DFT results

r²SCAN predicts that Y5Co2Te (space group I4/mcm) has a calculated energy gap including spin-orbit interaction of 0.00 eV.
r²SCAN predicts that Ba$_2$MgRh$_4$Sb$_3$ (space group P-4m2, tetragonal) has an elastic shear modulus of 28.6 GPa, an elastic modulus (E) of 77.6 GPa, a Poisson ratio of 0.36, a crystallographic density D$_x$ of 7.85 g cm⁻³, a bulk modulus of 89.6 GPa and an elastic anisotropy (universal index) of 0.61.
r2SCAN+rVV10 predicts that Ba$_4$PdSI$_2$ (space group P2/m, monoclinic) has a saturation magnetization of 0.057 T and a spin polarisation at the Fermi level of 41 %.
r2SCAN+rVV10 shifted to the HSE06 gap gives LiTl2RhCl6 (space group #164) a threshold energy for direct absorption of 1 per micrometer of 3.25 eV, a calculated optical absorption onset relative to E$_g$ of 0.21 eV, a threshold energy for direct absorption of 10 per micrometer of 4.54 eV, a direct contribution to the absorption coefficient at 589 nm of 0.00 per μm and an ideal PCE at 0.5 μm absorber thickness (direct transitions only) of 2.4 %.
r2SCAN+rVV10 gives LaYTe$_2$ (space group R3m, rhombohedral) a reflectance at 450 nm of 20 %, a reflectance at 550 nm of 15 %, a reflectance at 633 nm of 34 % and a reflectance at 650 nm of 39 %.
r²SCAN gives Sc$_3$Si (space group P4$_2$/n, tetragonal) a shortest Sc–Si bond length of 2.77 Å.
r²SCAN predicts that Ti$_3$Au$_2$Ga (space group P4/mmm, tetragonal) has a reflectance at 450 nm of 49 %, a reflectance at 550 nm of 49 %, a reflectance at 633 nm of 49 % and a reflectance at 650 nm of 50 %.
r²SCAN predicts that Na$_2$Cu$_2$SnS$_4$ (space group C2/m, monoclinic) has a band center ε_3p − E$_F$ of occupied S states of -3.64 eV.
r²SCAN gives Sb-121 Moessbauer spectrometry of ordered Ta$_{0.5}$Nb$_{0.5}$FeSb (space group Pm, monoclinic) an average Mössbauer isomer shift (IS) referenced to InSb of 3.33 mm/s.
r²SCAN gives Mn$_2$Al$_3$ (space group I4/mmm, tetragonal) a bulk elastic modulus of 109 GPa.
r²SCAN gives Ba$_2$AgSn$_3$ (space group Fmmm, orthorhombic) an elastic constant C$_{44}$ of 20.4 GPa, an elastic constant C$_{55}$ of 29.9 GPa and an elastic constant C$_{66}$ of 22.1 GPa.
r²SCAN predicts that MgPd$_6$Sb (space group P4/mmm, tetragonal) has a ratio of absorption cross-section to particle volume for a small sphere suspended in water at wavelengths of 400 to 700 nm of 15 μm²/μm³ and a ratio of absorption cross-section to particle volume for a small sphere suspended in water at wavelengths of 700 to 1350 nm of 3.5 μm²/μm³.
r²SCAN gives K$_3$NbO(HF$_2$)F$_5$ (space group C2/c, monoclinic) a mean Bader charge on potassium atoms of 0.91 e, a mean Bader charge on niobium atoms of 2.99 e, a mean Bader charge on oxygen atoms of -1.04 e, a mean Bader charge on hydrogen atoms of 0.73 e and a mean Bader charge on fluorine atoms of -0.77 e.
r²SCAN predicts that Ca$_7$Rh$_{20}$B$_{14}$ (space group Fmmm, orthorhombic) has an imaginary part of the interband dielectric function at 3 eV of 11 and an imaginary part of the interband dielectric function at 5 eV of 7.2.
r²SCAN predicts that Sc6C2NSe3 (space group C2/m) has a CIELAB lightness L* of 67, an a* (CIELAB colour) of -2, a color parameter b* of 2 and a CIELAB chroma C* of 3.
r²SCAN gives Bi$_3$InMo$_2$O$_{12}$ (space group C2/c, monoclinic) a calculated lowest direct bandgap including spin-orbit interaction of 3.06 eV.
r2SCAN+rVV10 predicts that SbOSe (space group C2, monoclinic) has an absolute value of the nuclear quadrupole coupling constant of oxygen of 5.26 MHz, a highest pure quadrupole resonance frequency of oxygen of 1.46 MHz, a V$_{zz}$ at the Se nucleus of 48.6 ×10²¹ V/m² and a η$_Q$(Se) of 0.61.
r²SCAN predicts that Li3AcP2 (space group P-3m1) has a shortest Li–P bond length of 2.57 Å, a Li–Li nearest-neighbor distance of 2.66 Å and a shortest Ac–P bond length of 3.14 Å.
r²SCAN predicts that CaIrPdGa$_2$ (space group P4/nmm, tetragonal) has a ratio of absorption cross-section to particle volume for a small sphere suspended in water at wavelengths of 400 to 700 nm of 21 μm²/μm³ and a ratio of absorption cross-section to particle volume for a small sphere suspended in water at wavelengths of 700 to 1350 nm of 4.9 μm²/μm³.
r²SCAN gives SrMg4Ga4 (space group P42/nmc) an imaginary part of the interband dielectric function at 3 eV of 14 and an imaginary part of the interband dielectric function at 5 eV of 3.2.
r2SCAN+rVV10 gives Tl$_3$La$_2$ScTe$_6$ (space group C2/m, monoclinic) a Sc 3d orbital occupancy per atom of 1.6, a normalized first moment of the occupied Sc 3d projected density of states about the VBM of -2.38 eV, a Te 5s orbital occupancy per atom of 1.7, a normalized first moment of the occupied Te 5s projected density of states about the VBM of -10.91 eV, a Te 5p orbital occupancy per atom of 4.5 and a normalized first moment of the occupied Te 5p projected density of states about the VBM of -2.42 eV.
r2SCAN+rVV10 gives Ra$_2$HfSe$_2$S$_2$ (space group I4/mmm, tetragonal) a volume of 30 A^3/atom.
r²SCAN gives Sc3IrGa2AlGe2 (space group Amm2) a Fermi-level DOS projected onto Sc 3d orbitals (per eV per Sc atom) of 0.50, a Fermi-level DOS projected onto Ir 5d orbitals (per eV per Ir atom) of 0.17, a Fermi-level DOS projected onto Ga 4s orbitals (per eV per Ga atom) of 0.012, a Fermi-level DOS projected onto Ga 4p orbitals (per eV per Ga atom) of 0.12, a Fermi-level DOS projected onto Al 3p orbitals (per eV per Al atom) of 0.10 and a Fermi-level DOS projected onto Ge 4s orbitals (per eV per Ge atom) of 0.009.
r²SCAN predicts that YNiC$_2$ (space group Amm2, orthorhombic) has a reflectance at 450 nm of 32 %, a reflectance at 550 nm of 37 %, a reflectance at 633 nm of 44 % and a reflectance at 650 nm of 44 %.